Computed values

| formula | case | functional | remark | ¹⁷O isotropic hyperfine coupling constant [MHz] | anisotropic part b of the ¹⁷O hyperfine interaction (A∥ = a_iso + 2b) [MHz] |
|---|---|---|---|---|---|
| monoclinic HfO2 | niobium-vacancy pair (Nb_Hf–V_O), charge +2, spin 1/2, on the O site with 3 Hf at a mean 2.08 Å, about C1 symmetry, nucleus: O with 1 Nb at 2.07 Å and 3 Hf at 2.17 to 2.36 Å, 2.07 Å from the atom with the most spin | r2SCAN on HSE06 geometries | in a test radical the isotropic part was over 25% off the all-electron value | -9.65 | -6.53 |